| Formula | Case | Functional | Remark | Stable charge state at the VBM of amorphous ZrO2 [e] | Most stable charge state when EF lies at the CBM of a-ZrO2 [e] |
|---|---|---|---|---|---|
| V_O defect in the interface region of a-ZrO2 on a-SiO2 | 0.3 Å deep in the a-ZrO2 layer measured from interface 1, bonded to 1 Si and 1 Zr | HISS | one site in one model; shallow levels aren't counted; a lower structure may be missing | 2 | 0.00 |
| V_O defect in the interface region of a-ZrO2 on a-Al2O3 | 1.1 Å deep in the a-Al2O3 layer measured from interface 2, bonded to 2 Al and 1 Zr | DFT (r2SCAN) | one site in one model; shallow levels aren't counted; a lower structure may be missing | 2 | 0.00 |